Computed values

orthorhombic Ni5Fe in Pmmm, no. 47, under +3.38% shear between [001] and [010]
functional: DFT-LDA
DOS near EF (about ±0.2 eV): 1.180 states/eV per atom
degree of spin polarisation around EF: -69.04 %
largest local spin magnetic moment μ_spin: 2.633 μB

TiRhAgAl in I-4m2, on the lattice of TiCoAgAl
functional: r²SCAN
DOS near EF (about ±0.2 eV): 0.766 states/eV per atom
⟨vF⟩: 2.811 10⁵ m/s

tetragonal Mn2LuBaO6 in P4/mmm, no. 123
functional: GGA-PBEsol
DOS near EF (about ±0.2 eV): 0.158 states/eV per atom
degree of spin polarisation around EF: 45.55 %
largest local spin magnetic moment μ_spin: 3.099 μB
isotropic shear modulus μ (Hill approximation): 99.23 GPa
VRH Young's modulus: 251.0 GPa
elastic constant C11: 300.7 GPa

tetragonal Au2PBi in I-42d, no. 122
functional: GGA-PBEsol
DOS near EF (about ±0.2 eV): 0.480 states/eV per atom

mitrofanovite Pt3Te4
functional: vdW-DF3-opt1
DOS near EF (about ±0.2 eV): 0.330 states/eV per atom

VTaGe in I4/mmm, on the lattice of HfTaGe
functional: GGA-PBEsol
DOS near EF (about ±0.2 eV): 1.043 states/eV per atom
degree of spin polarisation around EF: 43.23 %
largest local spin magnetic moment μ_spin: 0.594 μB

YScSb in P4/nmm
functional: v2-sregTM
DOS near EF (about ±0.2 eV): 0.865 states/eV per atom

tetragonal Bi2NiGd in P4/nmm, no. 129
functional: r²SCAN
DOS near EF (about ±0.2 eV): 0.600 states/eV per atom
degree of spin polarisation around EF: -9.72 %
largest local spin magnetic moment μ_spin: 6.816 μB

tetragonal TaTi5Sb2 in P-4m2, no. 115, ε = +2% along [001], all other strain components zero
functional: r²SCAN
remark: doubtful: the average over energy may be far from the value at the Fermi level itself, and can even change the other way
DOS near EF (about ±0.2 eV): 1.500 states/eV per atom

Co2AuCuSn4 in P-3m1
functional: GGA-PBEsol
DOS near EF (about ±0.2 eV): 0.604 states/eV per atom
isotropic shear modulus μ (Hill approximation): 47.98 GPa
VRH Young's modulus: 126.7 GPa
elastic constant C11: 165.5 GPa
elastic constant C12: 98.43 GPa
elastic constant C13: 81.58 GPa

RhNiCu3Al5 in P4mm
functional: AM05
DOS near EF (about ±0.2 eV): 0.314 states/eV per atom

cubic CmPt2 in Fd-3m, no. 227
functional: N12
DOS near EF (about ±0.2 eV): 0.556 states/eV per atom
degree of spin polarisation around EF: -22.00 %
largest local spin magnetic moment μ_spin: 6.622 μB